Calculated properties

| Crystal | Space group | Functional | Remark | Result |
|---|---|---|---|---|
| BaSrCrTaO6 | F-43m | Hartree-Fock | not the ground state | G_VRH 124.3 GPa; E_VRH 304.7 GPa; highest phonon frequency at q = 0 for the cell used in the calculation 895.8 1/cm; maximum spin magnetic moment on a single atom 2.754 μB; energy of mixing ΔE_mix (reference states: Sr2CrTaO6 and Ba2CrTaO6, both in space group I4/m) 8.487 meV/atom; Hill-averaged Poisson ratio 0.226 |
| Mo3WIr2Cu2 | C222 | MACE-MPA-0 (machine-learned potential) | - | G_VRH 97.99 GPa; E_VRH 263.5 GPa; highest phonon frequency at q = 0 for the cell used in the calculation 228.9 1/cm; energy of mixing ΔE_mix (reference states: W2IrCu and Mo2IrCu, both in space group I4/mmm) 1.271 meV/atom; Hill-averaged Poisson ratio 0.345; longitudinal wave speed c_L in a polycrystal 5.410 km/s |
| Hf2ZrRu3Fe3Si3 | Imm2 | GGA-PBEsol | - | G_VRH 108.5 GPa; E_VRH 281.9 GPa; highest phonon frequency at q = 0 for the cell used in the calculation 334.1 1/cm; energy of mixing ΔE_mix (reference states: ZrRuFeSi and HfRuFeSi, both in space group F-43m) -0.219 meV/atom; Hill-averaged Poisson ratio 0.299; longitudinal wave speed c_L in a polycrystal 6.072 km/s |
| Zn3HgS2Se2 | C2 | MACE-MPA-0 (machine-learned potential) | - | G_VRH 23.90 GPa; E_VRH 62.95 GPa; highest phonon frequency at q = 0 for the cell used in the calculation 276.6 1/cm; energy of mixing ΔE_mix (reference states: Hg2SSe and Zn2SSe, both in space group I-42d) 11.14 meV/atom; Hill-averaged Poisson ratio 0.317; longitudinal wave speed c_L in a polycrystal 4.036 km/s |
| InAl7As5Sb3 | R3m | PET-OMat-S+D3(BJ) (machine-learned potential) | - | G_VRH 31.38 GPa; E_VRH 80.39 GPa; single-crystal elastic constant C11 107.6 GPa; single-crystal elastic constant C12 38.84 GPa; single-crystal elastic constant C13 34.22 GPa; single-crystal elastic constant C33 120.5 GPa |
| BaSrNBr | R3m | PET-OMAD-S (machine-learned potential) | - | G_VRH 23.08 GPa; E_VRH 58.51 GPa; single-crystal elastic constant C11 71.67 GPa; single-crystal elastic constant C12 28.52 GPa; single-crystal elastic constant C13 23.46 GPa; single-crystal elastic constant C33 83.76 GPa |
| PbCdSe2 | R-3m | PET-MAD-S 1.6 (machine-learned potential) | - | G_VRH 23.69 GPa; E_VRH 62.50 GPa; single-crystal elastic constant C11 86.51 GPa; single-crystal elastic constant C12 44.22 GPa; single-crystal elastic constant C13 42.86 GPa; single-crystal elastic constant C33 85.25 GPa |
| Hf2CB | I41/amd | SevenNet-l3i5 (machine-learned potential) | - | G_VRH 133.9 GPa; E_VRH 332.9 GPa; single-crystal elastic constant C11 510.7 GPa; single-crystal elastic constant C12 84.17 GPa; single-crystal elastic constant C13 60.80 GPa; single-crystal elastic constant C33 506.6 GPa |
| BaAg2SnO4 | I222 | SevenNet-0 (machine-learned potential) | - | G_VRH 17.73 GPa; E_VRH 48.20 GPa; Hill-averaged Poisson ratio 0.359; longitudinal wave speed c_L in a polycrystal 3.534 km/s; speed of sound (shear waves, polycrystal) 1.657 km/s; θ_D from elastic constants 215.1 K |
| Si2SO3 | C2 | r²SCAN | - | G_VRH 31.72 GPa; E_VRH 71.53 GPa; highest phonon frequency at q = 0 for the cell used in the calculation 1079 1/cm; energy of mixing ΔE_mix (reference states: SiS2 and SiO2, both in space group I-42d) 60.67 meV/atom; Hill-averaged Poisson ratio 0.128; longitudinal wave speed c_L in a polycrystal 5.721 km/s |
| In3BSbAs3 | Amm2 | GGA-PBEsol | - | G_VRH 30.31 GPa; E_VRH 77.97 GPa; Hill-averaged Poisson ratio 0.286; estimated Vickers hardness (empirical correlation) 4.577 GPa; longitudinal wave speed c_L in a polycrystal 4.205 km/s; speed of sound (shear waves, polycrystal) 2.302 km/s |
| MgCdSn2As4 | I-4 | GGA-PBEsol | - | G_VRH 22.33 GPa; E_VRH 58.69 GPa; single-crystal elastic constant C11 71.94 GPa; single-crystal elastic constant C12 43.24 GPa; single-crystal elastic constant C13 43.13 GPa; single-crystal elastic constant C33 70.53 GPa |
| Al4AsSe3 | I4/mmm | SevenNet-0 (machine-learned potential) | - | G_VRH 33.89 GPa; E_VRH 88.70 GPa; single-crystal elastic constant C11 145.6 GPa; single-crystal elastic constant C12 47.91 GPa; single-crystal elastic constant C13 37.55 GPa; single-crystal elastic constant C33 159.0 GPa |
| SrPb2SnTe4 | P2/m | SevenNet-l3i5 (machine-learned potential) | - | G_VRH 18.56 GPa; E_VRH 47.07 GPa; Hill-averaged Poisson ratio 0.268; longitudinal wave speed c_L in a polycrystal 2.986 km/s; speed of sound (shear waves, polycrystal) 1.681 km/s; θ_D from elastic constants 169.0 K |
| CaNiGeSi2 | I4mm | PET-OMat-S (machine-learned potential) | - | G_VRH 39.78 GPa; E_VRH 103.7 GPa; single-crystal elastic constant C11 117.3 GPa; single-crystal elastic constant C12 68.87 GPa; single-crystal elastic constant C13 65.23 GPa; single-crystal elastic constant C33 166.0 GPa |
| CuAgGa2Br8 | C2 | HSE | - | G_VRH 3.44 GPa; E_VRH 8.54 GPa; highest phonon frequency at q = 0 for the cell used in the calculation 279.3 1/cm; energy of mixing ΔE_mix (reference states: CuGaBr4 and AgGaBr4, both in space group I-4) 1.017 meV/atom; Hill-averaged Poisson ratio 0.243; longitudinal wave speed c_L in a polycrystal 1.634 km/s |
| Ga5PAsSb3 | R3m | SevenNet-0 (machine-learned potential) | - | G_VRH 16.74 GPa; E_VRH 44.43 GPa; single-crystal elastic constant C11 64.84 GPa; single-crystal elastic constant C12 31.71 GPa; single-crystal elastic constant C13 28.91 GPa; single-crystal elastic constant C33 77.10 GPa |
| CdZn4S2Se3 | R3m | MACE-MPA-0+D3(BJ) (machine-learned potential) | - | G_VRH 23.27 GPa; E_VRH 62.27 GPa; single-crystal elastic constant C11 102.2 GPa; single-crystal elastic constant C12 47.07 GPa; single-crystal elastic constant C13 39.88 GPa; single-crystal elastic constant C33 118.0 GPa |
| Sr2AuO2Br | R-3m | GGA-PBEsol | - | G_VRH 17.73 GPa; E_VRH 47.80 GPa; single-crystal elastic constant C11 82.97 GPa; single-crystal elastic constant C12 45.18 GPa; single-crystal elastic constant C13 33.31 GPa |
| Cd3HgS2Te2 | P3m1 | Stillinger-Weber (force field) | - | G_VRH 23.59 GPa; E_VRH 60.88 GPa; single-crystal elastic constant C11 76.19 GPa; single-crystal elastic constant C12 31.45 GPa; single-crystal elastic constant C13 32.31 GPa; single-crystal elastic constant C33 92.89 GPa |
| CaNi2Ga | P63/mmc | PET-OMat-S (machine-learned potential) | - | G_VRH 29.92 GPa; E_VRH 77.44 GPa; single-crystal elastic constant C11 161.0 GPa; single-crystal elastic constant C12 71.72 GPa; single-crystal elastic constant C13 18.37 GPa; single-crystal elastic constant C33 81.00 GPa |
| NbPt2Ni | I-4m2 | PET-OMat-S (machine-learned potential) | - | G_VRH 87.97 GPa; E_VRH 234.2 GPa; single-crystal elastic constant C11 306.7 GPa; single-crystal elastic constant C12 204.7 GPa; single-crystal elastic constant C13 184.9 GPa; single-crystal elastic constant C33 319.7 GPa |
| AuCoS2 | R-3m | PET-OMat-S+D3(BJ) (machine-learned potential) | - | G_VRH 41.97 GPa; E_VRH 111.5 GPa; highest phonon frequency at q = 0 for the cell used in the calculation 426.9 1/cm; Hill-averaged Poisson ratio 0.329; longitudinal wave speed c_L in a polycrystal 4.506 km/s; speed of sound (shear waves, polycrystal) 2.275 km/s |
| Ba2SiSe5 | Cm | SevenNet-l3i5 (machine-learned potential) | - | G_VRH 8.15 GPa; E_VRH 21.81 GPa; Hill-averaged Poisson ratio 0.339; longitudinal wave speed c_L in a polycrystal 2.703 km/s; speed of sound (shear waves, polycrystal) 1.335 km/s; θ_D from elastic constants 141.0 K |